Compound & Space group & Case & Functional & Remark & Result \\
\hline
bare (0001) face of alpha-phase Al2O3 & - & reaction AlCl3(py)* + pyridine(g) → AlCl3(py)2* (py = pyridine) at a top Al atom (originally bonded to 3 O), 1.37 nm² surface cell & ωB97M-V//r2SCAN+rVV10 & not checked against measurements; a state may be metastable; crowded by its periodic images & ΔE of ligand uptake -0.80 eV \\
F diffusion along the Σ13 (510)[001] symmetric tilt grain boundary in bcc Mo & - & - & r²SCAN & this method missed its lab check & energy of the segregated solute minus that at its most stable site in bulk Mo -2.95 eV \\
the gas-phase abstraction Al(C2H5)3 + NH2 → Al(C2H4)(C2H5)2 + NH3 & - & - & ωB97X-D3(BJ) & - & r(C–H) of the reacting bond in the first reactant 1.10 Å; Mayer bond order of the first reactant's reacting carbon–hydrogen bond 0.96; Hirshfeld charge of Al in the first reactant 0.57 e; Hirshfeld charge of the reaction-site C atom in the first reactant -0.12 e \\
a single H adatom on bare wurtzite ZnO(10-10) & - & - & transition-state theory on r2SCAN+rVV10 & this method missed its lab check on barriers; may depend on the cell and k-mesh & single-path hopping rate in the most favourable direction at 25 °C 2.8e-05 s⁻¹; single-path hopping rate in the most favourable direction at 100 °C 0.10 s⁻¹; single-path hopping rate in the most favourable direction at 250 °C 1100 s⁻¹; single-path hopping rate in the most favourable direction at 400 °C 200000 s⁻¹ \\
cubic RuSi (ruthenium monosilicide) & No. 221 & freestanding 2.27 nm thick membrane with (110) surface orientation, made, 11-layer slab at 300 K, current in the [1-10] direction & PBEsol on rescaled r2SCAN geometries & not checked against measurements & G_ball/W 13.3 G₀/nm; Sharvin conductance per unit cross section G_Sh/A 0.454 ×10¹⁵ S/m²; ballistic G/A as a fraction of the bulk value 1.01; conductivity relative to bulk at the same constant relaxation time 0.788 \\
SiH2I2(a) → SiHI2(a) + H(a) on Si-terminated TaSi2(10-12) predosed to a coverage of 6.5 I atoms/nm² & - & surface cell area 1.53 nm² & rev-vdW-DF2 & this method missed its lab check on clean surfaces' barriers; the barrier may be far too high, as the path may not begin at the reactant's lowest pose; the surface itself rearranges; the search may have missed a lower arrangement of the layer; a lower path, on which other bonds change too, may exist; any barrier to entering the layer is left out & E_TS − E(gas-phase reactant) 1.77 eV \\
the first transition state in the aqueous cleavage of the Si-N bond of Si(NH2)2(OH)-NH2 (a cluster model of silicon nitride) by HF with HCl & - & 3 further explicit waters, etchant at 1 mol/L, its parts already together, associative path; at this point: Si-O forms & B3LYP-D4/C-PCM & - & length of the Si–N bond to the leaving group 1.832 Å; imaginary frequency (absolute value) 66 cm^-1; d(Si–O) of the forming bond 2.948 Å; attack angle relative to the bond to the leaving group 165 deg \\
a shorted capacitor of polar (Pca21) Hf0.5Zr0.5O2 (001) between W(110) electrodes & - & 8 cation planes thick, ordered alloy, bcc W strained to fit the film, abrupt single-domain model, polarization counted from cubic fluorite, with Mo in place of all the outermost cations and 1 O added for each outermost cation at its top interface & r2SCAN+rVV10 & not checked against measurements & top-electrode voltage that equalises the energies of the two polarisation states (to first order) 0.98 V \\
a-GaZnO (Ga:Zn = 1:1) & - & Zn atom (bonded to 3 O; to 4 O without the defect; 1.84 Å from the defect) at an O vacancy with one H 3.9 Å away (charge -1; as H on metal; the missing O was bonded to 3 Ga; the metals nearest to the vacant site are Ga at 1.3 Å, Ga at 1.5 Å, Zn at 1.8 Å, Zn at 3.2 Å and Zn at 3.3 Å) & HSE06 on r2SCAN geometries & such values missed their lab check; a learned potential made the glass; metals trap two of the electrons & ⁶⁷Zn quadrupolar coupling constant C_Q 23.1 MHz \\
a-GaZnO (Ga:Zn = 2:1) & - & O atom (bonded to 2 Ga and 1 Zn; 3.67 Å from the defect) at an O vacancy with one H 2.8 Å away (charge -1; as H on metal; the missing O was bonded to 2 Ga and 1 Zn; the metals nearest to the vacant site are Ga at 1.5 Å, Ga at 1.5 Å, Zn at 2.6 Å, Ga at 3.5 Å and Zn at 3.5 Å) & r²SCAN & not checked against measurements; a learned potential made the glass; metals trap two of the electrons; without the cell's charged background, about 0.2 eV higher per unit of positive charge; with the core hole its sign may differ & initial-state O 1s core-level binding energy shift relative to the O average in the defect-free film -0.44 eV; initial-state contribution to the O 1s binding energy shift, referenced to the same atom with no defect present -0.47 eV \\
trigonal Al3Ni2 & No. 164 & free-standing wire, 0.46 nm across and running along [2-1-10],, 5 atoms/cell, cell formula Al3Ni2 & PBEsol on rescaled r2SCAN geometries & this method missed its lab check on elements' work functions & work function 4.01 eV \\
F diffusion along the Σ = 5 symmetrical [001] tilt boundary on the (210) plane in body-centred cubic W & - & - & RPBE & the same calculation in r2SCAN missed its lab check & energy of substitutional F above the most favourable F configuration there 0.00 eV; relative energy of interstitial F, referenced to the most stable F state there 0.30 eV \\
tetragonal SrTiO3 & I4/mcm & Na on Sr's site, charge -1, atom: Sr with 12 O at 2.65 to 2.88 Å, 3.9 Å from the defect & PBEsol ΔSCF on r2SCAN geometries & such values missed their lab check, which had only other elements & binding-energy shift of the Sr 3d photoemission peak from its position in the defect-free material 0.05 eV \\
complex of one oxygen vacancy and 2 hydrogen atoms near the interface of amorphous HfO2 on single-layer WS2 & - & 1.1 Å from interface 1 on the amorphous HfO2 side & HISS & one site in one model; not checked against measurements & E_bind(2 H) referenced to free atoms, positive for binding, q = +1 for both initial and final states 4.15 eV \\
vacant O site in amorphous In–Ti oxide (In:Ti = 5:1) & - & 19 sites able to capture electrons sampled, E_F − E_CBM = 0 & DD-PBE0 & a learned potential made the glass; not checked against measurements; single trapped electrons weren't searched, and may be lower in hybrids & fraction of sites with stable charge state +2 68 %; fraction of sites with stable charge state 0 32 % \\
CH3NC(CH3)NCH* dissociation to CH3NC(CH3)N* + CH* on NiAl(100)-Al & - & - & harmonic transition-state theory on rev-vdW-DF2 & this method missed its lab check on barriers & log₁₀ of the forward rate constant k_f (s⁻¹) at 200 °C 6.4; log₁₀ of the forward rate constant k_f (s⁻¹) at 300 °C 7.5; log₁₀ of the forward rate constant k_f (s⁻¹) at 400 °C 8.3; common logarithm of the rate constant of the back reaction in s⁻¹ per site, at 300 °C and unit coverages -4.2 \\